DFT results

| formula | space group | system | theory | remark | energy of formation [eV per atom] | observed |
|---|---|---|---|---|---|---|
| In4As3Sb | Cm | - | r²SCAN+D4 | - | -0.31 | - |
| trigonal Hf3Ta3C4 | P3m1, trigonal | - | PBEsol | - | -0.59 | - |
| CdSi4 | Fmmm | - | PBEsol | - | 0.29 | - |
| PdNiGe2 | P21/m | - | LDA | doubtful: it includes the strain energy of another functional's geometry | -0.44 | - |
| rhombohedral TaMoC2 | R-3m, rhombohedral | - | PBEsol | - | -0.30 | - |
| rhombohedral BiCu3S3 | R-3, rhombohedral | - | LDA | doubtful: it includes the strain energy of another functional's geometry | -0.26 | BiCu3S3 (P212121): formation enthalpy = -209.9 kJ/mol (298 K, EMF) |
| hexagonal Pb2Bi | P6/mmm, hexagonal | - | PET-OMAD-S (machine-learned potential) | - | 0.07 | - |
| tetragonal MgSn3O4 | P4/mmm, tetragonal | - | PBE | - | -1.30 | - |
| zinc-blende GaP | F-43m | - | PBE | - | -0.43 | formation enthalpy = -101 kJ/mol |
| tetragonal Pd2Au3 | P4/mmm, tetragonal | - | PBE | doubtful: it includes the strain energy of another functional's geometry | -0.01 | - |
| Hg5S3Se2 | R3m | - | PBE | - | -0.15 | - |
| monoclinic LiAg5Sn2 | Pm, monoclinic | - | PBE | doubtful: it includes the strain energy of another functional's geometry | -0.09 | - |
| orthorhombic Tb2Ni3Si5 | Ibam, orthorhombic | - | PBE | - | -0.80 | - |
| antiperovskite CdCNi3 | Pm-3m | - | PBE | - | -0.01 | - |
| monoclinic ordered Al0.5In0.5N | Pm, monoclinic | - | PBE | doubtful: it includes the strain energy of another functional's geometry | -0.29 | - |
| orthorhombic ZrW2TiSi4 | Pmm2, orthorhombic | - | SevenNet-0 (machine-learned potential) | - | -0.38 | - |
| tetragonal ordered InCl0.5Br0.5 | P4/mmm, tetragonal | - | revPBE | doubtful: it includes the strain energy of another functional's geometry | -0.68 | - |
| orthorhombic WTiMo2Te8 | Pmm2, orthorhombic | - | rVV10 | - | -0.19 | - |
| NbW3S2Se6 | P3m1 | - | LDA | doubtful: it includes the strain energy of another functional's geometry | -0.76 | - |
| monoclinic TaTiSi2 | P21/m, monoclinic | - | SCAN | doubtful: it includes the strain energy of another functional's geometry | -0.57 | - |
| hexagonal TaCu | P63/mmc, hexagonal | - | revPBE | - | 0.61 | - |
| orthorhombic PbMg3S2Se2 | Cmmm, orthorhombic | - | r²SCAN+D3(BJ) | - | -1.29 | - |
| SmMnO3 | Pnma | - | PBE+U | - | -3.00 | - |
| hexagonal Ga2PCl | P-6m2, hexagonal | - | rev-vdW-DF2 | - | -0.32 | - |
| orthorhombic BaSnZr2O6 | Pmm2, orthorhombic | - | r²SCAN | - | -3.10 | - |
| monoclinic Sn3CGe2 | Cm, monoclinic | - | r²SCAN | - | 0.44 | - |
| tetragonal SnWO5 | I4mm, tetragonal | - | vdW-DF-cx | - | -1.70 | - |
| ordered SnSe1.5S0.5 | - | 2D sheet | LDA | - | -0.31 | - |
| orthorhombic Pb2SbNbO6 | Amm2, orthorhombic | - | r²SCAN | doubtful: it includes the strain energy of another functional's geometry | -1.77 | - |
| trigonal ordered Sn0.5Ge0.25Si0.25 | P3m1, trigonal | - | LDA | doubtful: it includes the strain energy of another functional's geometry | 0.13 | - |
| tetragonal La2Co3AuSi4 | P-4m2, tetragonal | - | LDA | - | -0.72 | - |
| GeBi2Te4 | I-4m2 | - | PBE | - | -0.06 | GeBi2Te4 (R-3m): formation enthalpy = -114 kJ/mol |